Simulation summary

Crystal & Space group & Functional & Result \\
\hline
Au$_4$TiMg & P4/mmm & r2SCAN & magnitude of the Ti quadrupole coupling constant 13.5 MHz; highest nuclear quadrupole resonance frequency of titanium 2.88 MHz \\
La3Ru2Ga4 & C2/m & r2SCAN & stiffness matrix element C$_{44}$ 33.5 GPa; stiffness matrix element C$_{55}$ 24.9 GPa; stiffness matrix element C$_{66}$ 38.0 GPa; stiffness matrix element C$_{15}$ -1.7 GPa; stiffness matrix element C$_{25}$ -2.2 GPa; stiffness matrix element C$_{35}$ 6.9 GPa \\
BiPtHf$_6$ & Pm$\bar{3}$ & r2SCAN & DOS at E$_F$ 0.63 per eV per atom \\
Bi$_2$InKCs$_2$ & Ibam & r2SCAN+rVV10 & mean Bader charge on cesium atoms 0.69 e; mean Bader charge on potassium atoms 0.71 e; mean Bader charge on indium atoms 0.29 e; mean Bader charge on bismuth atoms -1.18 e \\
Pt$_3$PdSb$_8$ & R$\bar{3}$ & r2SCAN & average atomic basin volume of palladium from Bader analysis 19.8 Å3; average atomic basin volume of platinum from Bader analysis 22.9 Å3; average atomic basin volume of antimony from Bader analysis 23.4 Å3 \\
Ni$_3$TaS$_4$ & P$\bar{4}$3m & r2SCAN & Re ε$_r$ at 633 nm wavelength 2.8; ε″(633 nm) 3.2 \\
SnAlRu$_2$ & P4/mmm & r2SCAN & Re ε$_r$ at 633 nm wavelength 8.7; ε″(633 nm) 8.5 \\
CdRb$_2$P$_2$Se$_6$ & P2$_1$/c & r2SCAN+rVV10 & Rb-site V$_{zz}$ -2.36 ×10²¹ V/m²; quadrupole asymmetry parameter for rubidium 0.92; magnitude of the Rb quadrupole coupling constant 7.63 MHz; highest nuclear quadrupole resonance frequency of rubidium 4.32 MHz; Cd-site V$_{zz}$ 6.38 ×10²¹ V/m²; quadrupole asymmetry parameter for cadmium 0.37 \\